First-principles data

- cubic cobalt metal (No. 225), point defect P_i, ferromagnetic, another low site, P next to 6 Co, host Co displaced off the lattice sites, 1.32 Å from the nearest ideal Co site: RPBE shortest P-Co distance 2.03 Å